{"formula": "nitrogen substituting for oxygen in amorphous InGaZnO4 with a low density of 4.75 g/cm³", "case": "mean of the values at the individual sites", "xc": "HISS", "remark": "a learned potential made the glass; not checked against measurements, and a related check on crystals missed", "charge-state transition level (1+/1−) under the CBM [eV]": 1.32, "charge-state transition level (1+/1−) referenced to the VBM [eV]": 2.15}